Simulation summary

Calculations on Zn2SnO4 (P4122) with Ti on 3.12% of the Zn sites (7.7×10²⁰ cm⁻³) (periodic array of neutral dopants, site beside 6 O, at the undoped r2SCAN lattice, no spin-orbit coupling) with r²SCAN (remark: the same calculation in HSE06 missed its lab check) yield a calculated host band gap change from the same number of free electrons alone (jellium countercharge, no dopant atoms) of -0.010 eV, an absorption-edge upshift ΔE (undoped host + jellium, same electron concentration n) of 0.955 eV, a m*e,opt of the undoped host at matched carrier density with jellium compensation of 0.398 m₀ and an intraband plasma frequency of the pure host at equal electron doping with a homogeneous neutralizing background of 1.63 eV.